Q: What does DFT (PBE) give for the (1 1 0) face of rock-salt barium telluride [No. 225] (4.9 Å film)?
A: The E_vac − E_CBM is 1.22 eV.
Measurements on BaTe (cubic, Fm-3m) find an electron affinity of 1.43 eV (298 K).